Computed values

compound & space group & case & functional & result \\
\hline
Pd3Be16Zn5H & R3m & no spin & DFT (r2SCAN) & mass density 5.51 g/cm³; cohesive energy per atom 3.48 eV atom⁻¹; D(EF) 0.169 per eV per atom \\
hexagonal Tl2O & P63/mmc & - & the RPA on parting layers (on PBEsol's orbitals, with r2SCAN+rVV10's spacing and relaxation) & E_exf (RPA) 19.9 meV/Å^2 \\